Computed values

* Ti-Ru-In compound Ti2Ru2In in P4/mbm: r²SCAN density of states within about 0.2 eV of the Fermi level 0.814 states/eV per atom
* hafnium nickel silicide (HfNiSi3) in P2/m, (100) biaxial strain, ε = -1.6%: GGA-PBEsol density of states within about 0.2 eV of the Fermi level 0.181 states/eV per atom, energy relative to the unstrained cell 8.297 meV/atom, mean in-plane stress, positive in tension -5.817 GPa